Calculated properties

diamond cubic Si in Fd-3m, Sn on Si's site next to interstitial F, charge 0, spin 1/2, about Cs symmetry, nucleus: Si with 3 Si at 2.33 to 2.34 Å and 1 Sn at 2.51 Å, 2.51 Å from the atom with the most spin, mean of 2 alike by PBEsol on HSE06 geometries (remark: this charge is never the stable one; probably depends on the cell's size; the isotropic part lacks core polarization) -> isotropic part of the ²⁹Si hyperfine tensor -26.4 MHz, anisotropic ²⁹Si hyperfine constant b (A∥ = a + 2b) -2.44 MHz